Calculated properties

## •Si≡O_3 centre near the Si(001)/SiO2 interface (model 4), 3.8 Å into the amorphous SiO2 from interface 1, total charge 0, reaction: Si• + H2 → Si-H + H
HISS + transition-state theory with a kT/h prefactor results
remark: one path at one site in one model; the same calculation in HSE06 missed its lab check
log10(k_forward [s⁻¹]), ZPE included, at 125 °C: 9.2
log10(k_forward [s⁻¹]), ZPE included, at 400 °C: 10.9
log10 k_−1 (k_−1 in s⁻¹, reverse step, ZPE-corrected) at 125 °C: 10.5
log10 k_−1 (k_−1 in s⁻¹, reverse step, ZPE-corrected) at 400 °C: 11.7

## Si0.75Ge0.25(001)/SiO2 interface with Si0.75Ge0.25 pseudomorphically strained to Si, Si dangling bond (backed by two Si and one Ge, a centre of the Pb family) near the interface, 0.9 Å into the Si0.75Ge0.25 from interface 1, total charge -1, reaction: Si-H → H in one of that atom's back bonds
r²SCAN + transition-state theory with a kT/h prefactor results
remark: one path at one site in one model; a carrier stays in the bands, so the reacting atoms have another charge; the same calculation in HSE06 missed its lab check
log10(k_forward [s⁻¹]), ZPE included, at 125 °C: -8.9
log10(k_forward [s⁻¹]), ZPE included, at 400 °C: 0.3

## an As dangling bond (backed by one Al, one Ga and one In) near the interface of Al2O3 on As-terminated In0.5Ga0.5As(001), 1.0 Å into the In0.5Ga0.5As from interface 2, the lower As-terminated (001) face of In0.5Ga0.5As against Al2O3, total charge 0, reaction: As• + H2 → As-H + H
RPBE + transition-state theory with a kT/h prefactor results
remark: one path at one site in one model; the released atom ends up bonded, not free; no saddle lies above both ends; not checked against measurements
log10(k_forward [s⁻¹]), ZPE included, at 125 °C: 3.5
log10(k_forward [s⁻¹]), ZPE included, at 400 °C: 7.6

## Si4O5N2/Si(001) interface with a nearby oxygen vacancy, 0.3 Å into the amorphous Si4O5N2 from interface 1, total charge 0, reaction: Si-Si + HCl → Si-Cl + H-Si
HSE06 + transition-state theory with a kT/h prefactor results
remark: one path at one site in one model; not checked against measurements
log10(k_forward [s⁻¹]), ZPE included, at 125 °C: -8.6
log10(k_forward [s⁻¹]), ZPE included, at 400 °C: 0.4
log10 k_−1 (k_−1 in s⁻¹, reverse step, ZPE-corrected) at 125 °C: -7.6
log10 k_−1 (k_−1 in s⁻¹, reverse step, ZPE-corrected) at 400 °C: 1.0

## regular O atom near the interface of amorphous Al2O3 on ZnO(11-20), 0.5 Å into the amorphous Al2O3 from interface 1, total charge +1, reaction: O-H → H on another O, sought towards the channel's middle
r²SCAN + transition-state theory with a kT/h prefactor results
remark: one path at one site in one model; not checked against measurements
log10(k_forward [s⁻¹]), ZPE included, at 125 °C: 9.5
log10(k_forward [s⁻¹]), ZPE included, at 400 °C: 11.1

## a Si dangling bond (backed by two C and one N) near the interface of nitrided SiO2 on 4H-SiC(11-20), 0.6 Å into the 4H-SiC from interface 2, total charge +1, reaction: Si-H + H in a bond of the channel → bare Si + H2
HISS + transition-state theory with a kT/h prefactor results
remark: one path at one site in one model; the bonds that change differ from those named; the same calculation in HSE06 missed its lab check
log10(k_forward [s⁻¹]), ZPE included, at 125 °C: 0.9
log10(k_forward [s⁻¹]), ZPE included, at 400 °C: 6.0
log10 k_−1 (k_−1 in s⁻¹, reverse step, ZPE-corrected) at 125 °C: -1.2
log10 k_−1 (k_−1 in s⁻¹, reverse step, ZPE-corrected) at 400 °C: 4.8

## V_O defect in the interface region of a-HfO2 on a-InGa3Zn2O8, 2.6 Å into the amorphous InGa3Zn2O8 from interface 2, total charge +2, reaction: H in the O vacancy + H on a nearby anion → the vacancy + H2
HISS + transition-state theory with a kT/h prefactor results
remark: one path at one site in one model; the reactants have a lower arrangement; not checked against measurements
log10(k_forward [s⁻¹]), ZPE included, at 125 °C: 6.8
log10(k_forward [s⁻¹]), ZPE included, at 400 °C: 9.6

## O vacancy near the HfO2/SiO2/Si0.75Ge0.25(001) interface (Si0.75Ge0.25 strained to Si), 2.6 Å into the amorphous SiO2 from interface 1, the upper (001) face of Si0.75Ge0.25 against SiO2, total charge 0, reaction: among the atoms of Si-Si + H2, a step that breaks H-H and forms Hf-O, Si-H and Si-H
r²SCAN+rVV10 + transition-state theory with a kT/h prefactor results
remark: one path at one site in one model; a more direct path may be much lower; the reactants have a lower arrangement; not checked against measurements
log10(k_forward [s⁻¹]), ZPE included, at 125 °C: -6.0
log10(k_forward [s⁻¹]), ZPE included, at 400 °C: 2.0

## an O vacancy near the interface of amorphous SiO2 on amorphous InGaZnO4, 0.1 Å into the amorphous SiO2 from interface 2, total charge 0, reaction: the O vacancy + H2 → 2 H on its cations
r²SCAN+rVV10 + transition-state theory with a kT/h prefactor results
remark: one path at one site in one model; not checked against measurements
log10(k_forward [s⁻¹]), ZPE included, at 125 °C: -3.9
log10(k_forward [s⁻¹]), ZPE included, at 400 °C: 3.2
log10 k_−1 (k_−1 in s⁻¹, reverse step, ZPE-corrected) at 125 °C: -15.2
log10 k_−1 (k_−1 in s⁻¹, reverse step, ZPE-corrected) at 400 °C: -3.5

## V_O defect in the interface region of a-HfO2 on a-Al2O3, 0.1 Å into the amorphous Al2O3 from interface 1, total charge +1, reaction: H in the O vacancy → the vacancy + H on a nearby anion
HSE06 + transition-state theory with a kT/h prefactor results
remark: one path at one site in one model; not checked against measurements
log10(k_forward [s⁻¹]), ZPE included, at 125 °C: -17.1
log10(k_forward [s⁻¹]), ZPE included, at 400 °C: -4.6
log10 k_−1 (k_−1 in s⁻¹, reverse step, ZPE-corrected) at 125 °C: 10.9
log10 k_−1 (k_−1 in s⁻¹, reverse step, ZPE-corrected) at 400 °C: 12.0

## regular Hf–O bond near the interface between amorphous InGaZnO4 and amorphous HfO2 on top of it, 2.3 Å into the amorphous HfO2 from interface 1, total charge 0, reaction: Hf-O + H2 → Hf-H + H-O
r²SCAN+rVV10 + transition-state theory with a kT/h prefactor results
remark: one path at one site in one model; not checked against measurements
log10(k_forward [s⁻¹]), ZPE included, at 125 °C: 9.3
log10(k_forward [s⁻¹]), ZPE included, at 400 °C: 11.0
log10 k_−1 (k_−1 in s⁻¹, reverse step, ZPE-corrected) at 125 °C: 10.2
log10 k_−1 (k_−1 in s⁻¹, reverse step, ZPE-corrected) at 400 °C: 11.5

## O vacancy near the interface of SiO2 on relaxed Si0.25Ge0.75(001), 0.1 Å into the Si0.25Ge0.75 from interface 1, total charge 0, reaction: Si-Si + H2O → Si-OH + H-Si
HISS + transition-state theory with a kT/h prefactor results
remark: one path at one site in one model; not checked against measurements
log10(k_forward [s⁻¹]), ZPE included, at 125 °C: -15.7
log10(k_forward [s⁻¹]), ZPE included, at 400 °C: -3.8
log10 k_−1 (k_−1 in s⁻¹, reverse step, ZPE-corrected) at 125 °C: -14.3
log10 k_−1 (k_−1 in s⁻¹, reverse step, ZPE-corrected) at 400 °C: -2.9

## vacant O site near the interface of the HfO2/SiO2 stack on the (110) face of Si, 1.9 Å into the amorphous SiO2 from interface 1, the upper (110) face of Si against SiO2, total charge 0, reaction: Si-Si + H2 → Si-H + H-Si
r²SCAN + transition-state theory with a kT/h prefactor results
remark: one path at one site in one model; not checked against measurements
log10(k_forward [s⁻¹]), ZPE included, at 125 °C: -7.9
log10(k_forward [s⁻¹]), ZPE included, at 400 °C: 0.9
log10 k_−1 (k_−1 in s⁻¹, reverse step, ZPE-corrected) at 125 °C: -13.5
log10 k_−1 (k_−1 in s⁻¹, reverse step, ZPE-corrected) at 400 °C: -2.5

## unsaturated bond on a Ge atom bonded to three other Ge atoms, close to the interface of Al2O3 on Ge(001), 0.7 Å into the Ge from interface 1, the upper (001) face of Ge against Al2O3, total charge 0, reaction: Ge-H → bare Ge + H in a nearby bond
r²SCAN + transition-state theory with a kT/h prefactor results
remark: one path at one site in one model; the bonds that change differ from those named; may include a change elsewhere in the stack; more than one step, with one saddle converged; not checked against measurements
log10(k_forward [s⁻¹]), ZPE included, at 125 °C: -0.9
log10(k_forward [s⁻¹]), ZPE included, at 400 °C: 5.0
log10 k_−1 (k_−1 in s⁻¹, reverse step, ZPE-corrected) at 125 °C: 9.7
log10 k_−1 (k_−1 in s⁻¹, reverse step, ZPE-corrected) at 400 °C: 11.2

## V_O defect in the interface region of a-HfO2 on a-In3GaZn2O8, 0.1 Å into the amorphous HfO2 from interface 1, total charge +1, reaction: H in the O vacancy → the vacancy + H on a nearby anion
HISS + transition-state theory with a kT/h prefactor results
remark: one path at one site in one model; not checked against measurements
log10(k_forward [s⁻¹]), ZPE included, at 125 °C: -5.6
log10(k_forward [s⁻¹]), ZPE included, at 400 °C: 2.2

## •N≡Ga3 center near the SiO2 interface with polar GaN surfaces, 0.8 Å into the GaN from interface 2, the N face, (000-1), of GaN against SiO2, total charge 0, reaction: N-H → bare N + H on a nearby anion
HISS + transition-state theory with a kT/h prefactor results
remark: one path at one site in one model; not checked against measurements
log10(k_forward [s⁻¹]), ZPE included, at 125 °C: -5.1
log10(k_forward [s⁻¹]), ZPE included, at 400 °C: 2.5

## an N vacancy near the interface of Si3N4 on the polar faces of Al0.25Ga0.75N, 1.5 Å into the amorphous Si3N4 from interface 1, the metal face, (0001), of Al0.25Ga0.75N against Si3N4, total charge +2, reaction: H in the N vacancy → the vacancy + H on a nearby anion
HISS + transition-state theory with a kT/h prefactor results
remark: one path at one site in one model; not checked against measurements
log10(k_forward [s⁻¹]), ZPE included, at 125 °C: -6.9
log10(k_forward [s⁻¹]), ZPE included, at 400 °C: 1.4
log10 k_−1 (k_−1 in s⁻¹, reverse step, ZPE-corrected) at 125 °C: -17.7
log10 k_−1 (k_−1 in s⁻¹, reverse step, ZPE-corrected) at 400 °C: -5.0

## V_O defect in the interface region of a-Al2O3 on a-SiO2, 0.9 Å into the amorphous SiO2 from interface 1, total charge 0, reaction: Si-Si + H2 → Si-H + H-Si
HISS + transition-state theory with a kT/h prefactor results
remark: one path at one site in one model; not checked against measurements
log10(k_forward [s⁻¹]), ZPE included, at 125 °C: -24.0
log10(k_forward [s⁻¹]), ZPE included, at 400 °C: -8.7
log10 k_−1 (k_−1 in s⁻¹, reverse step, ZPE-corrected) at 125 °C: -11.3
log10 k_−1 (k_−1 in s⁻¹, reverse step, ZPE-corrected) at 400 °C: -1.2

## regular Hf–O bond near the interface between amorphous InGaZn4O7 and amorphous HfO2 on top of it, 0.9 Å into the amorphous HfO2 from interface 1, total charge 0, reaction: Hf-O + H2 → Hf-H + H-O
HSE06 + transition-state theory with a kT/h prefactor results
remark: one path at one site in one model; the reactants have a lower arrangement; not checked against measurements
log10(k_forward [s⁻¹]), ZPE included, at 125 °C: 11.0
log10(k_forward [s⁻¹]), ZPE included, at 400 °C: 12.0

## V_O defect in the interface region of a-Al2O3 on a-InGaZn4O7, 0.1 Å into the amorphous Al2O3 from interface 1, total charge +1, reaction: H in the O vacancy → the vacancy + H on a nearby anion
HSE06 + transition-state theory with a kT/h prefactor results
remark: one path at one site in one model; not checked against measurements
log10(k_forward [s⁻¹]), ZPE included, at 125 °C: -5.8
log10(k_forward [s⁻¹]), ZPE included, at 400 °C: 2.1
log10 k_−1 (k_−1 in s⁻¹, reverse step, ZPE-corrected) at 125 °C: 2.7
log10 k_−1 (k_−1 in s⁻¹, reverse step, ZPE-corrected) at 400 °C: 7.1

## V_O defect in the interface region of a-Al2O3 on a-In3GaZn2O8, 0.4 Å into the amorphous Al2O3 from interface 1, total charge +1, reaction: H in the O vacancy → the vacancy + H on a nearby anion
HISS + transition-state theory with a kT/h prefactor results
remark: one path at one site in one model; not checked against measurements
log10(k_forward [s⁻¹]), ZPE included, at 125 °C: -16.2
log10(k_forward [s⁻¹]), ZPE included, at 400 °C: -4.1
log10 k_−1 (k_−1 in s⁻¹, reverse step, ZPE-corrected) at 125 °C: -0.4
log10 k_−1 (k_−1 in s⁻¹, reverse step, ZPE-corrected) at 400 °C: 5.3

## a Ge dangling bond (backed by two Ge and one O) near the interface of SiO2 on Ge(001), 0.6 Å into the Ge from interface 1, total charge 0, reaction: Ge-H → bare Ge + H in a nearby bond
HISS + transition-state theory with a kT/h prefactor results
remark: one path at one site in one model; not checked against measurements
log10(k_forward [s⁻¹]), ZPE included, at 125 °C: -14.2
log10(k_forward [s⁻¹]), ZPE included, at 400 °C: -2.9
log10 k_−1 (k_−1 in s⁻¹, reverse step, ZPE-corrected) at 125 °C: 4.9
log10 k_−1 (k_−1 in s⁻¹, reverse step, ZPE-corrected) at 400 °C: 8.4

## trivalent Si center back-bonded to two Si atoms and one O atom near the Si(001)/Al2O3 interface, 0.6 Å into the Si from interface 1, the upper (001) face of Si against Al2O3, total charge 0, reaction: Si• + HF → Si-F + H
LC-ωPBE + transition-state theory with a kT/h prefactor results
remark: one path at one site in one model; a route with other bond changes is lower; the released atom ends up bonded, not free; not checked against measurements
log10(k_forward [s⁻¹]), ZPE included, at 125 °C: -8.2
log10(k_forward [s⁻¹]), ZPE included, at 400 °C: 0.7
log10 k_−1 (k_−1 in s⁻¹, reverse step, ZPE-corrected) at 125 °C: -12.5
log10 k_−1 (k_−1 in s⁻¹, reverse step, ZPE-corrected) at 400 °C: -1.9

## Ge dangling bond with mixed back-bonding (two O, one Ge) near GeO2-covered Ge(001), model 2, 1.1 Å into the amorphous GeO2 from interface 1, total charge +1, reaction: Ge-H + H on an anion → bare Ge + H2
HISS + transition-state theory with a kT/h prefactor results
remark: one path at one site in one model; the bonds that change differ from those named; not checked against measurements
log10(k_forward [s⁻¹]), ZPE included, at 125 °C: -6.8
log10(k_forward [s⁻¹]), ZPE included, at 400 °C: 1.5
log10 k_−1 (k_−1 in s⁻¹, reverse step, ZPE-corrected) at 125 °C: 4.3
log10 k_−1 (k_−1 in s⁻¹, reverse step, ZPE-corrected) at 400 °C: 8.1